Simulation summary

r2SCAN+rVV10//rev-vdW-DF2 gives CH<sub>2</sub>(ads) on PF<sub>3</sub>-precovered Ir(111) with a PF<sub>3</sub> areal density of 2.9 × 10^14 cm⁻² (cell cross-section 1.03 nm^2) (remark: the same calculation in rev-vdW-DF2 missed its lab check on clean surfaces; an adsorbed state may be short-lived) a formation energy (against CH4(g) and H2(g)) of 0.65 eV and a change in adsorption energy from the clean surface (positive if weaker) of 0.01 eV. r2SCAN+rVV10//rev-vdW-DF2 predicts that CH<sub>2</sub>OH adsorbed on the Ru(0001) surface with 2.5 preadsorbed acetylacetonate ligands per nm² (1.59 nm² cell, acac: acetylacetonate) (remark: the same calculation in rev-vdW-DF2 missed its lab check on clean surfaces) has a formation energy (against CH4(g), H2O(g) and H2(g)) of 0.95 eV.